Simulation summary

When monoclinic Li3NiCoMnO6 (C2, monoclinic) is calculated with PBEsol (remark: the highest of several in any direction), the LO phonon frequency at Γ is 622 cm-1.
When scheelite-type strontium molybdate is calculated with r2SCAN+D3 (remark: the highest of several in any direction), the LO phonon frequency at Γ is 921 cm-1.
We ran RPBE on trigonal rubidium hexafluorozirconate (P-3m1, trigonal) (remark: the highest of several in any direction) and found that its LO phonon frequency at Γ is 531 cm-1.
When aluminum nitride is calculated with HSEsol (remark: the highest of several in any direction), the LO phonon frequency at Γ is 940 cm-1. Measurements on it find a zone-centre LO phonon of 916 cm⁻¹ (wurtzite, E1).